Within r2SCAN, V4CoIr3 (I4/mmm) is found to have a mean atoms-in-molecules (AIM) basin volume for V of 9.3 Å^3, a mean atoms-in-molecules (AIM) basin volume for Co of 12.7 Å^3 and a mean atoms-in-molecules (AIM) basin volume for Ir of 18.8 Å^3.

Within r2SCAN+rVV10, Sr2CuSbP (Cmc21) is found to have a mean atoms-in-molecules (AIM) basin volume for Sr of 20.4 Å^3, a mean atoms-in-molecules (AIM) basin volume for Cu of 18.4 Å^3, a mean atoms-in-molecules (AIM) basin volume for Sb of 46.0 Å^3 and a mean atoms-in-molecules (AIM) basin volume for P of 31.2 Å^3.

orthorhombic Nb3 Rh2 V3 (Pmm2) was studied in r2SCAN, where its mean atoms-in-molecules (AIM) basin volume for Nb equals 14.9 Å^3, its mean atoms-in-molecules (AIM) basin volume for V equals 11.9 Å^3 and its mean atoms-in-molecules (AIM) basin volume for Rh equals 21.1 Å^3.

tetragonal Ca2 Ge1 Si3 Zn4 (P-4m2) was studied in r2SCAN, where its mean atoms-in-molecules (AIM) basin volume for Ca equals 14.0 Å^3, its mean atoms-in-molecules (AIM) basin volume for Zn equals 16.1 Å^3, its mean atoms-in-molecules (AIM) basin volume for Ge equals 21.6 Å^3 and its mean atoms-in-molecules (AIM) basin volume for Si equals 22.8 Å^3.

Within r2SCAN, tetragonal Au1 Ni2 Pt1 (P4/nmm) is found to have a mean atoms-in-molecules (AIM) basin volume for Ni of 10.4 Å^3, a mean atoms-in-molecules (AIM) basin volume for Pt of 16.4 Å^3 and a mean atoms-in-molecules (AIM) basin volume for Au of 17.2 Å^3.

Within r2SCAN, Na6FeS4 (P63mc) is found to have a mean atoms-in-molecules (AIM) basin volume for Na of 10.0 Å^3, a mean atoms-in-molecules (AIM) basin volume for Fe of 13.2 Å^3 and a mean atoms-in-molecules (AIM) basin volume for S of 40.1 Å^3.

triclinic C13H15FN2O3 (P-1) was studied in r2SCAN+rVV10, where its mean atoms-in-molecules (AIM) basin volume for C equals 8.8 Å^3, its mean atoms-in-molecules (AIM) basin volume for H equals 6.3 Å^3, its mean atoms-in-molecules (AIM) basin volume for O equals 16.6 Å^3, its mean atoms-in-molecules (AIM) basin volume for N equals 8.8 Å^3 and its mean atoms-in-molecules (AIM) basin volume for F equals 14.5 Å^3.

tetragonal Ni5 Sn1 Te2 (I4/mmm) was studied in r2SCAN+rVV10, where its mean atoms-in-molecules (AIM) basin volume for Ni equals 12.2 Å^3, its mean atoms-in-molecules (AIM) basin volume for Sn equals 14.9 Å^3 and its mean atoms-in-molecules (AIM) basin volume for Te equals 29.4 Å^3.

Within r2SCAN, tetragonal Al1 Pd5 Te1 (P4/mmm) is found to have a mean atoms-in-molecules (AIM) basin volume for Pd of 17.6 Å^3, a mean atoms-in-molecules (AIM) basin volume for Al of 7.3 Å^3 and a mean atoms-in-molecules (AIM) basin volume for Te of 21.6 Å^3.

hexagonal C2 In1 Nb4 P1 (P-6m2) was studied in r2SCAN, where its mean atoms-in-molecules (AIM) basin volume for Nb equals 13.3 Å^3, its mean atoms-in-molecules (AIM) basin volume for In equals 23.9 Å^3, its mean atoms-in-molecules (AIM) basin volume for C equals 11.7 Å^3 and its mean atoms-in-molecules (AIM) basin volume for P equals 18.0 Å^3.

tetragonal Co1 Ge3 Sr1 (I4mm) was studied in r2SCAN, where its mean atoms-in-molecules (AIM) basin volume for Sr equals 17.4 Å^3, its mean atoms-in-molecules (AIM) basin volume for Co equals 15.0 Å^3 and its mean atoms-in-molecules (AIM) basin volume for Ge equals 20.5 Å^3.

tetragonal Hf2 N1 Pd1 Ti1 (P4/mmm) was studied in r2SCAN, where its mean atoms-in-molecules (AIM) basin volume for Hf equals 14.3 Å^3, its mean atoms-in-molecules (AIM) basin volume for Ti equals 11.1 Å^3, its mean atoms-in-molecules (AIM) basin volume for Pd equals 27.3 Å^3 and its mean atoms-in-molecules (AIM) basin volume for N equals 11.5 Å^3.

Within r2SCAN, cubic Ge1 Mo6 Si1 (Pm-3) is found to have a mean atoms-in-molecules (AIM) basin volume for Mo of 14.7 Å^3, a mean atoms-in-molecules (AIM) basin volume for Ge of 15.2 Å^3 and a mean atoms-in-molecules (AIM) basin volume for Si of 14.7 Å^3.

Within r2SCAN+U+rVV10, monoclinic Cl8 Mo2 N1 (P2/c) is found to have a mean atoms-in-molecules (AIM) basin volume for Mo of 11.3 Å^3, a mean atoms-in-molecules (AIM) basin volume for N of 14.8 Å^3 and a mean atoms-in-molecules (AIM) basin volume for Cl of 29.3 Å^3.

Within r2SCAN+rVV10, Fr2PoCl6 (Fm-3m) is found to have a mean atoms-in-molecules (AIM) basin volume for Fr of 41.0 Å^3, a mean atoms-in-molecules (AIM) basin volume for Po of 18.2 Å^3 and a mean atoms-in-molecules (AIM) basin volume for Cl of 32.5 Å^3.

tetragonal Ag1 La2 Rh3 Sb4 (P-4m2) was studied in r2SCAN, where its mean atoms-in-molecules (AIM) basin volume for La equals 23.0 Å^3, its mean atoms-in-molecules (AIM) basin volume for Rh equals 21.4 Å^3, its mean atoms-in-molecules (AIM) basin volume for Ag equals 19.9 Å^3 and its mean atoms-in-molecules (AIM) basin volume for Sb equals 23.6 Å^3.

hexagonal As2 Eu1 In2 (P6_3/mmc) was studied in r2SCAN+rVV10, where its mean atoms-in-molecules (AIM) basin volume for Eu equals 20.7 Å^3, its mean atoms-in-molecules (AIM) basin volume for In equals 26.4 Å^3 and its mean atoms-in-molecules (AIM) basin volume for As equals 31.6 Å^3.

Within r2SCAN, trigonal Mo6 Ta2 Ti1 (P-31m) is found to have a mean atoms-in-molecules (AIM) basin volume for Ti of 10.4 Å^3, a mean atoms-in-molecules (AIM) basin volume for Ta of 15.4 Å^3 and a mean atoms-in-molecules (AIM) basin volume for Mo of 17.3 Å^3.

Within r2SCAN, triclinic C2 Cl9 La5 (P-1) is found to have a mean atoms-in-molecules (AIM) basin volume for La of 21.6 Å^3, a mean atoms-in-molecules (AIM) basin volume for C of 14.8 Å^3 and a mean atoms-in-molecules (AIM) basin volume for Cl of 28.9 Å^3.

Within r2SCAN, triclinic Te3 V2 (P-1) is found to have a mean atoms-in-molecules (AIM) basin volume for V of 12.1 Å^3 and a mean atoms-in-molecules (AIM) basin volume for Te of 34.0 Å^3.

monoclinic Cs1 Mn4 O8 (C2/m) was studied in r2SCAN+U, where its mean atoms-in-molecules (AIM) basin volume for Cs equals 37.3 Å^3, its mean atoms-in-molecules (AIM) basin volume for Mn equals 7.1 Å^3 and its mean atoms-in-molecules (AIM) basin volume for O equals 14.1 Å^3.

monoclinic Cs1 F6 H1 Pt1 (C2) was studied in r2SCAN, where its mean atoms-in-molecules (AIM) basin volume for Cs equals 35.3 Å^3, its mean atoms-in-molecules (AIM) basin volume for Pt equals 12.6 Å^3, its mean atoms-in-molecules (AIM) basin volume for H equals 0.9 Å^3 and its mean atoms-in-molecules (AIM) basin volume for F equals 15.8 Å^3.

monoclinic Sn4 Sr2 Y3 (P2_1/c) was studied in r2SCAN, where its mean atoms-in-molecules (AIM) basin volume for Sr equals 21.5 Å^3, its mean atoms-in-molecules (AIM) basin volume for Y equals 18.9 Å^3 and its mean atoms-in-molecules (AIM) basin volume for Sn equals 44.6 Å^3.

Within r2SCAN, orthorhombic Al1 Zn5 Zr6 (Immm) is found to have a mean atoms-in-molecules (AIM) basin volume for Zr of 17.1 Å^3, a mean atoms-in-molecules (AIM) basin volume for Zn of 19.6 Å^3 and a mean atoms-in-molecules (AIM) basin volume for Al of 21.6 Å^3.

hexagonal Ir1 Pt2 Sn3 Y3 (P-62m) was studied in r2SCAN, where its mean atoms-in-molecules (AIM) basin volume for Y equals 15.1 Å^3, its mean atoms-in-molecules (AIM) basin volume for Ir equals 24.2 Å^3, its mean atoms-in-molecules (AIM) basin volume for Pt equals 28.6 Å^3 and its mean atoms-in-molecules (AIM) basin volume for Sn equals 22.2 Å^3.

Within r2SCAN, monoclinic O12 Ti1 Tl2 W3 (C2) is found to have a mean atoms-in-molecules (AIM) basin volume for Tl of 33.5 Å^3, a mean atoms-in-molecules (AIM) basin volume for Ti of 6.8 Å^3, a mean atoms-in-molecules (AIM) basin volume for W of 8.9 Å^3 and a mean atoms-in-molecules (AIM) basin volume for O of 14.3 Å^3.

Within r2SCAN, CrMnFe2N (P4/mmm) is found to have a mean atoms-in-molecules (AIM) basin volume for Cr of 11.3 Å^3, a mean atoms-in-molecules (AIM) basin volume for Mn of 13.6 Å^3, a mean atoms-in-molecules (AIM) basin volume for Fe of 11.9 Å^3 and a mean atoms-in-molecules (AIM) basin volume for N of 8.8 Å^3.

Within r2SCAN, tetragonal Co1 Ga1 Mo1 (I4mm) is found to have a mean atoms-in-molecules (AIM) basin volume for Mo of 14.7 Å^3, a mean atoms-in-molecules (AIM) basin volume for Co of 11.9 Å^3 and a mean atoms-in-molecules (AIM) basin volume for Ga of 12.8 Å^3.

triclinic La1 Mg1 N3 (P-1) was studied in r2SCAN, where its mean atoms-in-molecules (AIM) basin volume for La equals 18.7 Å^3, its mean atoms-in-molecules (AIM) basin volume for Mg equals 5.5 Å^3 and its mean atoms-in-molecules (AIM) basin volume for N equals 14.7 Å^3.

TaRhGa2 (P4/mmm) was studied in r2SCAN, where its mean atoms-in-molecules (AIM) basin volume for Ta equals 16.6 Å^3, its mean atoms-in-molecules (AIM) basin volume for Rh equals 16.6 Å^3 and its mean atoms-in-molecules (AIM) basin volume for Ga equals 13.1 Å^3.

Within r2SCAN+U, ZnVMoO4 (C2/c) is found to have a mean atoms-in-molecules (AIM) basin volume for Zn of 10.9 Å^3, a mean atoms-in-molecules (AIM) basin volume for V of 7.9 Å^3, a mean atoms-in-molecules (AIM) basin volume for Mo of 11.9 Å^3 and a mean atoms-in-molecules (AIM) basin volume for O of 12.1 Å^3.

Within r2SCAN, cubic Ge1 Hf1 Ru2 (Fm-3m) is found to have a mean atoms-in-molecules (AIM) basin volume for Ru of 17.1 Å^3, a mean atoms-in-molecules (AIM) basin volume for Hf of 11.8 Å^3 and a mean atoms-in-molecules (AIM) basin volume for Ge of 14.0 Å^3.